Calculations on a Si atom (in SiH3; bonded to 3 H, and to Cl of the surface) of reacted Si2H6 (split into ClH3Si (with Cl from the slab, with no bond to the surface) and SiH3 (on Ge)) on Cl/Si$_{0.5}$Ge$_{0.5}$(100)-(2×1) with two Cl per dimer, one on each atom (surface concentration Γ = 0.82 nm⁻²) with r2SCAN ΔSCF on r2SCAN+rVV10 geometries (remark: not checked against measurements; one random arrangement of the alloy; other products may be lower) yield a ΔBE(Si 2p3/2) vs. Si bonded to 3 H and Si in Si$_{2}$H$_{6}$(g) of 0.29 eV, an initial-state Si 2p3/2 binding energy shift with respect to Si bound to 3 H and another Si in gaseous Si$_{2}$H$_{6}$ of 1.27 eV and a core-hole screening contribution to the Si 2p3/2 binding energy shift with respect to Si bound to 3 H and another Si in gaseous Si$_{2}$H$_{6}$ of -0.98 eV.
With PBEsol ΔSCF on r2SCAN+rVV10 geometries, we obtain for a Si atom (bonded to 2 N and 2 C) of intact adsorbed SiMe2(NMe2)2 on (101) facet of SiO$_{2}$ in the α-cristobalite phase capped with 4.9 F per nm² (surface concentration Γ = 0.61 nm⁻²) (remark: not checked against measurements) a Si 2p3/2 binding energy shift with respect to Si bound to 2 N and 2 C in gas-phase bis(dimethylamino)dimethylsilane of 1.34 eV.
Calculations on a Si atom (in Cl5Si2; bonded to 2 Cl and Si, and to O of the surface) of the adsorbed product of the step O-H* + Si2Cl6 → O-Si(SiCl3)Cl2* + HCl (SiCl3 = trichlorosilyl) on hydroxyl-covered anatase TiO$_{2}$(001) with a terminal OH density of 4.7 × 10¹⁴ cm⁻² (surface concentration Γ = 0.78 nm⁻²) with r2SCAN ΔSCF on r2SCAN+rVV10 geometries (remark: not checked against measurements; the real surface's full reconstruction is left out; the product may have lower forms) yield a ΔBE(Si 2p3/2) vs. Si bonded to 3 Cl and Si in Si$_{2}$Cl$_{6}$(g) of -1.43 eV, an initial-state Si 2p3/2 binding energy shift with respect to Si bound to 3 Cl and another Si in gaseous Si$_{2}$Cl$_{6}$ of -0.49 eV and a core-hole screening contribution to the Si 2p3/2 binding energy shift with respect to Si bound to 3 Cl and another Si in gaseous Si$_{2}$Cl$_{6}$ of -0.94 eV.
Calculations on a Si atom (in a molecule with no bond to the surface; bonded to O and 3 C) of intact adsorbed SiMe3(OMe) on hydroxylated α-Al2O3(0001), with 15.3 bridging OH per nm² (coverage 0.73 per nm²) with PBEsol ΔSCF on r2SCAN+rVV10 geometries (remark: not checked against measurements) yield a core-level Si 2p3/2 binding-energy shift (relative to Si bonded to O and 3 C in gaseous SiMe3(OMe)) of -0.58 eV.
Calculations on a Si atom (bonded to 2 H and I, and to O of the surface) of intact adsorbed SiH2I2 on bare ($\bar{1}$11) surface of monoclinic ZrO$_{2}$ (surface concentration Γ = 0.75 nm⁻²) with HSE06 ΔSCF on r2SCAN+rVV10 geometries (remark: not checked against measurements; partly dissociated, with a bond stretched by over 18%; at best metastable, as a reacted form is lower) yield a Si 2p3/2 core-level shift relative to Si bonded to 2 H and 2 I in gas-phase SiH$_{2}$I$_{2}$ of -1.21 eV.